UCaBa2O6 [Fm-3m] by mBJ -> calculated TB-mBJ direct–fundamental bandgap difference ΔEg 0.00 eV
Li2ThN2 [P-3m1] by mBJ -> calculated TB-mBJ direct–fundamental bandgap difference ΔEg 0.13 eV